Calculated properties

Bi2Au2KRb2Cs (Pm)
functional: mBEEF
E_f: -0.55 eV per atom

Nb2Ta4C3 (P31m)
functional: DFT-LDA
remark: doubtful: it includes the strain energy of another functional's geometry
E_f: -0.63 eV per atom

Li2AcBSeS3 (Cm)
functional: GGA-PBEsol
E_f: -1.33 eV per atom

WMgS4 (P2/c)
functional: DFT-LDA
E_f: -0.76 eV per atom

NaAgTe (F-43m)
functional: PET-MAD-S 1.6 (machine-learned potential)
E_f: -0.60 eV per atom

Ag2ZnSn (Cmmm)
functional: BEEF-vdW
E_f: 0.08 eV per atom

ThLi2GeSe2S2 (P2/m)
functional: DFT-LDA
E_f: -1.25 eV per atom

CuPdSc (I4mm)
functional: r²SCAN+SOC
E_f: -0.58 eV per atom

AlGa2CuLa (Imm2)
functional: r²SCAN
E_f: -0.60 eV per atom

CuPd2Sn (Fm-3m)
functional: PET-OMat-S (machine-learned potential)
E_f: -0.39 eV per atom

Ti3TaC2 (Pm)
functional: r²SCAN
E_f: -0.74 eV per atom

Si3Ge2C (Imm2)
functional: HSE
E_f: 0.17 eV per atom

Ga2Al2AsBi3 (P3m1)
functional: PET-OMat-S (machine-learned potential)
E_f: 0.03 eV per atom

La3LuNa4O4 (I4mm)
functional: GGA-PBEsol
E_f: -1.89 eV per atom

La2Rh (Fm-3m)
functional: optPBE-vdW
E_f: -0.51 eV per atom

TlGa3Al2N6 (P3m1)
functional: r²SCAN
E_f: -0.64 eV per atom